DFT results

We ran r2SCAN on Co₈NiCu₆ (P3m1, trigonal) and found that its heat of formation is 0.02 eV/atom.

We ran r2SCAN on RbCaAu₂As₂ (P6̄m2, hexagonal) and found that its heat of formation is -0.73 eV/atom.

When Cs₂PtZn (P3̄m1, trigonal) is calculated with r²SCAN+rVV10, the heat of formation is -0.15 eV/atom.

When ScGaO₃ (P6₃cm, hexagonal) is calculated with r2SCAN, the heat of formation is -2.97 eV/atom.

We ran r2SCAN on Ta₄Ni₁₇Te₄ (P4mm, tetragonal) and found that its heat of formation is -0.27 eV/atom.

We ran r2SCAN on Y2MgAs2Te (P4/nmm) and found that its heat of formation is -1.52 eV/atom.

We ran r²SCAN+rVV10 on RbBaInP₂ (C2/m, monoclinic) and found that its heat of formation is -0.79 eV/atom.

When Ba₂Sc₂O₅ (P4/mmm, tetragonal) is calculated with r2SCAN, the heat of formation is -3.39 eV/atom.

We ran r²SCAN+rVV10 on LiMg₂AlTe₄ (Pmn2₁, orthorhombic) and found that its heat of formation is -0.92 eV/atom.

We ran r2SCAN on Sr₃Ir₈Ge₇Si (Amm2, orthorhombic) and found that its heat of formation is -0.61 eV/atom.

When Ta₂Nb₃Te₄ (C2/m, monoclinic) is calculated with r2SCAN, the heat of formation is -0.36 eV/atom.

When CuVMoO6 (P-1) is calculated with r²SCAN+U+rVV10, the heat of formation is -1.84 eV/atom.

We ran HSEsol on MgZnSiO₄ (Pnma, orthorhombic) and found that its heat of formation is -2.60 eV/atom.

When β-NaAlO₂ is calculated with r2SCAN, the heat of formation is -2.83 eV/atom. Experimentally, NaAlO2 (Pna21) has a formation enthalpy of -1133.1 kJ/mol (298 K).

We ran r2SCAN on delta-HfN and found that its heat of formation is -1.88 eV/atom. Experimentally, HfN (Fm-3m) has a formation enthalpy of -88.2 kcal/mol (B1, 298 K).

When Hg₂SO₃F₄ (P2₁/c, monoclinic) is calculated with HSEsol, the heat of formation is -1.43 eV/atom.

When ScNbFeAl₃ (Cm, monoclinic) is calculated with r2SCAN, the heat of formation is -0.41 eV/atom.

When CoSi₃P₃ (Cm, monoclinic) is calculated with r2SCAN, the heat of formation is -0.31 eV/atom.

When triclinic CaGe₂O₅ is calculated with r2SCAN, the heat of formation is -2.27 eV/atom.

We ran r2SCAN on KSr3Pb3Cl13 (R3) and found that its heat of formation is -2.11 eV/atom.

We ran r2SCAN on YPdIn₂ (Cmcm, orthorhombic) and found that its heat of formation is -0.76 eV/atom.

We ran r2SCAN on HeY₈P₈ (F4̄3m, cubic) (non-spin-polarized) and found that its heat of formation is -1.65 eV/atom.

We ran r2SCAN on ordered In₀.₅Al₀.₅Cl₂ (Pnma, orthorhombic) and found that its heat of formation is -1.57 eV/atom.

We ran r²SCAN+U on Ni₁₆CoSi₇O₃₂ (Cm, monoclinic) and found that its heat of formation is -1.92 eV/atom.

We ran r2SCAN on Ti₁₅O₁₄N₇ (R3, rhombohedral) and found that its heat of formation is -2.64 eV/atom.

When Y₄Pt₂N (P4/mmm, tetragonal) is calculated with r2SCAN, the heat of formation is -1.20 eV/atom.

When Ba₄Bi₃ (I4̄3d, cubic) is calculated with PBEsol, the heat of formation is -0.97 eV/atom.

When Ag₁₆Be₈Ge₇RuO₃₂ (I4̄, tetragonal) is calculated with HSE06, the heat of formation is -1.31 eV/atom.

We ran r2SCAN on Ag₆Re₂O₈TeSe (P2₁, monoclinic) and found that its heat of formation is -0.94 eV/atom.

We ran r2SCAN on Ti₃Mo₂N₅ (P6₃/mmc, hexagonal) and found that its heat of formation is -1.28 eV/atom.

When Sr₁₆Ti₁₆O₄₇S (Fmm2, orthorhombic) is calculated with r2SCAN, the heat of formation is -3.40 eV/atom.

When Ba₂CaBeO₄ (P2₁/c, monoclinic) is calculated with r²SCAN+rVV10, the heat of formation is -2.95 eV/atom.